HSE06 on r2SCAN geometries run on amorphous InGaZnO4 of low density (5.53 g/cm³), O atom (bonded to 1 In, 1 Ga and 1 Zn; to 2 In, 1 Ga and 1 Zn without the defect; 2.86 Å from the defect) at interstitial H (charge -1; as a hydroxyl; nearest metals Ga at 2.4 Å, Zn at 2.5 Å, In at 3.1 Å, Ga at 3.4 Å and Zn at 3.6 Å) (remark: such values missed their lab check; a learned potential made the glass; metals trap two of the electrons, and in HSE06 such forms are almost never as stable as charge +1; includes a lasting rearrangement of the glass) finished: ¹⁷O quadrupolar coupling constant C_Q = 4.95 MHz